Simulation summary

WC gives tungsten on the molybdenum site in VMo<sub>2</sub>CrN<sub>4</sub> (P-6m2, no. 187) (1 of 8 replaced) (remark: doubtful: it includes the strain energy of another functional's geometry) a substitution energy E<sub>sub</sub> of 0.41 eV. optPBE-vdW predicts that gallium on the cobalt site (next to 7 Co, 6 Ge and 1 Ni) in Co<sub>5</sub>Ni<sub>2</sub>Ge<sub>4</sub> (P3m1, no. 156) (1 of 15 replaced) (remark: doubtful: it includes the strain energy of another functional's geometry) has a substitution energy E<sub>sub</sub> of 0.24 eV. DFT-HSE06 gives germanium on the carbon site (site 1 of 4) in ordered Sn<sub>0.125</sub>Si<sub>0.875</sub>C (C2, no. 5) (1 of 24 replaced) (remark: doubtful: the cell isn't fully relaxed) a substitution energy E<sub>sub</sub> of 3.69 eV. DFT-r2SCAN gives tellurium on the chlorine site in trigonal Na<sub>3</sub>InCl<sub>6</sub> (1 of 24 replaced) a substitution energy E<sub>sub</sub> of 3.17 eV.